First-principles data

formula; space group; case; functional; result
BeHg3S4; I-42m; (100) surface, 14.0 Å film; N12; ionization energy 6.1 eV
TlMg2; P31m, no. 157; neutral vacant Tl site (Va_{Tl}) (site 1 of 2), supercell of 54 atoms; DFT (r2SCAN); density of states within about 0.4 eV of the Fermi level 0.360 states/eV per atom
HgSnS2; R-3m, no. 166; -; DFT-PBEsol; formation energy -0.3 eV per atom
FeCo4; I4/m; (110) surface, 13.2 Å film; r2SCAN+rVV10; magnetic moment 2.1 μB per atom